Compound & Symmetry & Case & Theory & Remark & Density of states within about 0.4 eV of the Fermi energy [states/eV per atom] \\
\hline
CaRhZn & C2/m & Cd substituting for Zn, 1 in 12 & DFT-PBEsol & doubtful: it relaxed to a cell whose proportions differ from the given one's by over 8% & 0.579 \\